{"compound": "amorphous HfO2 with 6.7 OH per nm²", "system": "bis(cyclopentadienyl)dihydridomolybdenum adsorbed, 1.19 nm² cell, gas at 10 Pa", "method": "transition-state theory on HSE06-D3(BJ)//r²SCAN+rVV10", "remark": "not checked against measurements; one patch of a glass that a learned potential made", "log10 of the fractional coverage of physisorbed or chemisorbed intact molecules in equilibrium with the gas at 250 °C, not counting reactions": 0.0}